Computed values

Formula & Symmetry & Functional & Result \\
\hline
Gd$_2$PdAl$_6$Si$_4$ & R$\bar{3}$m, rhombohedral & DFT-r2SCAN & spin polarisation of the current, negative for the minority spin 7 %; lowest plasma frequency of any direction 1.77 eV; highest plasma frequency of any direction 4.43 eV; resistivity times mean free path 24.6 10⁻¹⁶ Ω m²; resistivity times mean free path, along the best axis 18.0 10⁻¹⁶ Ω m²; resistivity times mean free path, along the worst axis 93.5 10⁻¹⁶ Ω m² \\
Rh2CuSb & Fm-3m & r2SCAN+rVV10 & spin polarisation of the current, negative for the minority spin 12 %; root-mean-square Fermi velocity 4.73 10⁵ m/s; lowest plasma frequency of any direction 5.11 eV; resistivity times mean free path 11.2 10⁻¹⁶ Ω m²; resistivity times mean free path, along the best axis 11.2 10⁻¹⁶ Ω m²; resistivity times mean free path, along the worst axis 11.2 10⁻¹⁶ Ω m² \\
CaRh & Pm$\bar{3}$m, cubic & DFT-r2SCAN & spin polarisation of the current, negative for the minority spin 0.00 %; lowest plasma frequency of any direction 6.31 eV; highest plasma frequency of any direction 6.31 eV; resistivity times mean free path 9.5 10⁻¹⁶ Ω m²; resistivity times mean free path, along the best axis 9.5 10⁻¹⁶ Ω m²; resistivity times mean free path, along the worst axis 9.5 10⁻¹⁶ Ω m² \\
MnCuAl$_2$ & P4/mmm, tetragonal & DFT-r2SCAN & spin polarisation of the current, negative for the minority spin 0.00 %; lowest plasma frequency of any direction 4.46 eV; highest plasma frequency of any direction 4.71 eV; resistivity times mean free path 14.5 10⁻¹⁶ Ω m²; resistivity times mean free path, along the best axis 14.3 10⁻¹⁶ Ω m²; resistivity times mean free path, along the worst axis 14.8 10⁻¹⁶ Ω m² \\
Hf2PdAl3 & P63/mmc & DFT-r2SCAN & spin polarisation of the current, negative for the minority spin -24 %; lowest plasma frequency of any direction 2.98 eV; highest plasma frequency of any direction 4.43 eV; resistivity times mean free path 15.8 10⁻¹⁶ Ω m²; resistivity times mean free path, along the best axis 10.3 10⁻¹⁶ Ω m²; resistivity times mean free path, along the worst axis 21.6 10⁻¹⁶ Ω m² \\
Fe7Al12 & P-1 & DFT-r2SCAN & spin polarisation of the current, negative for the minority spin 0.00 %; lowest plasma frequency of any direction 1.16 eV; highest plasma frequency of any direction 2.00 eV; resistivity times mean free path 39.0 10⁻¹⁶ Ω m²; resistivity times mean free path, along the best axis 27.3 10⁻¹⁶ Ω m²; resistivity times mean free path, along the worst axis 63.9 10⁻¹⁶ Ω m² \\
Mn3Co4Si & I4/mmm & DFT-r2SCAN & spin polarisation of the current, negative for the minority spin 100 %; lowest plasma frequency of any direction 2.77 eV; highest plasma frequency of any direction 2.94 eV; resistivity times mean free path 17.9 10⁻¹⁶ Ω m²; resistivity times mean free path, along the best axis 16.8 10⁻¹⁶ Ω m²; resistivity times mean free path, along the worst axis 20.5 10⁻¹⁶ Ω m² \\
Mn$_3$Co$_4$Ge & R$\bar{3}$m, rhombohedral & DFT-r2SCAN & spin polarisation of the current, negative for the minority spin 100 %; lowest plasma frequency of any direction 2.37 eV; highest plasma frequency of any direction 2.90 eV; resistivity times mean free path 19.4 10⁻¹⁶ Ω m²; resistivity times mean free path, along the best axis 17.6 10⁻¹⁶ Ω m²; resistivity times mean free path, along the worst axis 24.1 10⁻¹⁶ Ω m² \\
FeCo$_4$Al & P3m1, trigonal & DFT-r2SCAN & spin polarisation of the current, negative for the minority spin 78 %; lowest plasma frequency of any direction 5.54 eV; highest plasma frequency of any direction 6.51 eV; resistivity times mean free path 9.6 10⁻¹⁶ Ω m²; resistivity times mean free path, along the best axis 9.5 10⁻¹⁶ Ω m²; resistivity times mean free path, along the worst axis 9.8 10⁻¹⁶ Ω m² \\
NdU$_2$Ni$_9$ & R$\bar{3}$m, rhombohedral & DFT-r2SCAN & spin polarisation of the current, negative for the minority spin 0.00 %; lowest plasma frequency of any direction 1.55 eV; highest plasma frequency of any direction 1.84 eV; resistivity times mean free path 27.1 10⁻¹⁶ Ω m²; resistivity times mean free path, along the best axis 22.0 10⁻¹⁶ Ω m²; resistivity times mean free path, along the worst axis 30.7 10⁻¹⁶ Ω m² \\
cubic Laves phase LaNi$_2$ & - & DFT-r2SCAN & spin polarisation of the current, negative for the minority spin 0.00 %; lowest plasma frequency of any direction 3.67 eV; highest plasma frequency of any direction 3.67 eV; resistivity times mean free path 15.8 10⁻¹⁶ Ω m²; resistivity times mean free path, along the best axis 15.8 10⁻¹⁶ Ω m²; resistivity times mean free path, along the worst axis 15.8 10⁻¹⁶ Ω m² \\
CeCu3Al2 & Cmmm & DFT-r2SCAN & spin polarisation of the current, negative for the minority spin 0.00 %; lowest plasma frequency of any direction 3.47 eV; highest plasma frequency of any direction 3.82 eV; resistivity times mean free path 15.5 10⁻¹⁶ Ω m²; resistivity times mean free path, along the best axis 14.7 10⁻¹⁶ Ω m²; resistivity times mean free path, along the worst axis 16.8 10⁻¹⁶ Ω m² \\
MnRh5Zn6 & Immm & DFT-r2SCAN & spin polarisation of the current, negative for the minority spin 0.00 %; lowest plasma frequency of any direction 3.97 eV; highest plasma frequency of any direction 4.51 eV; resistivity times mean free path 16.8 10⁻¹⁶ Ω m²; resistivity times mean free path, along the best axis 15.0 10⁻¹⁶ Ω m²; resistivity times mean free path, along the worst axis 18.9 10⁻¹⁶ Ω m² \\
low-temperature Mn$_4$Al$_{11}$ & - & DFT-r2SCAN & spin polarisation of the current, negative for the minority spin 2 %; lowest plasma frequency of any direction 1.89 eV; highest plasma frequency of any direction 2.91 eV; resistivity times mean free path 29.3 10⁻¹⁶ Ω m²; resistivity times mean free path, along the best axis 23.3 10⁻¹⁶ Ω m²; resistivity times mean free path, along the worst axis 43.9 10⁻¹⁶ Ω m² \\
La$_3$Co$_2$Al$_3$ & C2/m, monoclinic & DFT-r2SCAN & spin polarisation of the current, negative for the minority spin 0.00 %; lowest plasma frequency of any direction 1.86 eV; highest plasma frequency of any direction 2.70 eV; resistivity times mean free path 28.7 10⁻¹⁶ Ω m²; resistivity times mean free path, along the best axis 22.3 10⁻¹⁶ Ω m²; resistivity times mean free path, along the worst axis 43.4 10⁻¹⁶ Ω m² \\
Heusler Co2TiAl & Fm-3m & DFT-r2SCAN & spin polarisation of the current, negative for the minority spin 0.00 %; lowest plasma frequency of any direction 3.94 eV; highest plasma frequency of any direction 3.94 eV; resistivity times mean free path 17.6 10⁻¹⁶ Ω m²; resistivity times mean free path, along the best axis 17.6 10⁻¹⁶ Ω m²; resistivity times mean free path, along the worst axis 17.6 10⁻¹⁶ Ω m² \\